First-principles data

DFT (PBEsol) gives aluminum(II) oxide in P4_12_12 an elastic constant C13 of 78.46 GPa, an elastic constant C33 of 207.8 GPa, an elastic constant C44 of 45.58 GPa and a Poisson's ratio (Hill average) of 0.332.
DFT (PBEsol) predicts that FeNi5 in P4/mmm has an elastic constant C13 of 178.0 GPa, an elastic constant C33 of 323.3 GPa, an elastic constant C44 of 147.8 GPa, a largest spin moment on one atom of 2.572 μB, a Poisson's ratio (Hill average) of 0.295 and a longitudinal speed of sound in a polycrystal of 6.291 km/s.
DFT (PBEsol) gives Fe6Ge6U in P6/mmm an elastic constant C13 of 83.90 GPa, an elastic constant C33 of 339.7 GPa, an elastic constant C44 of 52.29 GPa, a largest spin moment on one atom of 1.403 μB, a Poisson's ratio (Hill average) of 0.314 and a longitudinal speed of sound in a polycrystal of 5.139 km/s.
DFT (PBEsol) predicts that Cu7Fe in I4/mmm has an elastic constant C13 of 148.4 GPa, an elastic constant C33 of 202.5 GPa, an elastic constant C44 of 101.0 GPa, a largest spin moment on one atom of 2.694 μB, a Poisson's ratio (Hill average) of 0.339 and a longitudinal speed of sound in a polycrystal of 5.211 km/s.